Simulation summary

RhB in P63/mmc, r2SCAN structure; LAK; resistivity–mean free path product for transport along a, constant-λ approximation: 23.2 ×10⁻¹⁶ Ω m²; resistivity–mean free path product for transport along c, constant-λ approximation: 13.4 ×10⁻¹⁶ Ω m²; resistivity-mean free path product ρλ in the constant-λ approximation (from the orientationally averaged conductivity): 18.7 ×10⁻¹⁶ Ω m²
Hf₄Al₃ in #191, r2SCAN structure; hybrid DFT (HSE06); resistivity–mean free path product for transport along a, constant-λ approximation: 43.8 ×10⁻¹⁶ Ω m²; resistivity–mean free path product for transport along c, constant-λ approximation: 12.2 ×10⁻¹⁶ Ω m²; resistivity-mean free path product ρλ in the constant-λ approximation (from the orientationally averaged conductivity): 23.6 ×10⁻¹⁶ Ω m²
H-phase Ti₂AlN; hybrid DFT (HSE06) (remark: not checked against measurements); resistivity–mean free path product for transport along a, constant-λ approximation: 14.0 ×10⁻¹⁶ Ω m²; resistivity–mean free path product for transport along c, constant-λ approximation: 14.5 ×10⁻¹⁶ Ω m²; product of bulk resistivity and electron mean free path, averaged over current directions, with constant mean free path: 14.2 ×10⁻¹⁶ Ω m²
rock-salt yttrium bismuthide, r2SCAN structure; hybrid DFT (HSE06) (remark: without dispersion, so weakly bound layers or chains may lie too far apart); ρ₀λ product (constant mean free path approximation): 86.9 ×10⁻¹⁶ Ω m²